Calculations on CdAu2Sn (Fm-3m) with mBEEF yield a heat of formation of -0.08 eV atom⁻¹.
With vdW-DF-cx, we obtain for SrCaAlNbO₆ (F4̄3m) a heat of formation of -3.29 eV atom⁻¹.
Calculations on SrTe (P63/mmc) with PET-MAD-S 1.6 (machine-learned potential) yield a heat of formation of -2.02 eV atom⁻¹.
With HSE06, we obtain for lanthanum aluminum germanide (I4₁md) a heat of formation of -0.83 eV atom⁻¹.